Within HSE06 hybrid DFT, SbPO4 [Cmcm] (remark: doubtful) is found to have a hole mass (harmonic mean over directions) of 0.634 m_e.